DFT results

We ran r²SCAN + SOC on hole transport in orthorhombic LaO$_{4}$N (Pcca) and found that its Seebeck coefficient at 900 K (doping 1e+18 per cm³) is 819 μV/K, its Seebeck coefficient at 900 K (doping 1e+19 per cm³) is 621 μV/K, its Seebeck coefficient at 900 K (doping 1e+20 per cm³) is 423 μV/K and its Seebeck coefficient at 900 K (doping 1e+21 per cm³) is 228 μV/K.
We ran r²SCAN + SOC on hole transport in rhombohedral Sn$_{3}$Bi$_{2}$Te$_{2}$S$_{4}$ (R-3m) (remark: The undoped crystal's own electrons and holes change the coefficient by 10 μV/K or more up to 10¹⁹ per cm³ at 300 K, up to 10²⁰ at 600 K and up to 10²⁰ at 900 K, and the second set's often at heavier doping and lower temperature too. Those values hang on the gap, and on giving electrons and holes the same relaxation time. r2SCAN usually makes a gap too narrow. HSE06 gives these bands a gap of 0.12 eV) and found that its Seebeck coefficient at 900 K (doping 1e+18 per cm³) is 33 μV/K, its Seebeck coefficient at 900 K (doping 1e+19 per cm³) is 50 μV/K, its Seebeck coefficient at 900 K (doping 1e+20 per cm³) is 149 μV/K and its Seebeck coefficient at 900 K (doping 1e+21 per cm³) is 82 μV/K.
We ran HSE06 + SOC on hole transport in monoclinic Li$_{3}$Cs$_{2}$I$_{5}$ (C2/m) and found that its Seebeck coefficient at 900 K (doping 1e+18 per cm³) is 684 μV/K, its Seebeck coefficient at 900 K (doping 1e+19 per cm³) is 486 μV/K, its Seebeck coefficient at 900 K (doping 1e+20 per cm³) is 292 μV/K and its Seebeck coefficient at 900 K (doping 1e+21 per cm³) is 122 μV/K.
We ran HSE06 + SOC on electron carriers in monoclinic Ag$_{2}$SrSiSe$_{2}$S$_{2}$ (C2) and found that its Seebeck coefficient at 900 K (doping 1e+18 per cm³) is -469 μV/K, its Seebeck coefficient at 900 K (doping 1e+19 per cm³) is -276 μV/K and its Seebeck coefficient at 900 K (doping 1e+20 per cm³) is -120 μV/K.